Calculated properties

distorted form of the adsorbate-free c-TaN(100) surface, surface Ta atom (bonded to 5 N, and to Cl of the adsorbate; 0.5 Å below the adsorbate-free surface's top heavy atom; one of 4 alike) beside reacted GeCl4 (split into Cl2Ge (on Ta) and 2 × Cl (on Ta)), surface coverage 0.65 nm⁻² | RPBE ΔSCF on r2SCAN+rVV10 geometries (remark: its lab check passed, but had no case like this; the thin slab distorts; the surface is metastable, as it has a lower form; the slab is probably too thin, so it may be 0.4 eV off; other products may be lower) | Ta 4f7/2 binding energy shift relative to the substrate peak 0.01 eV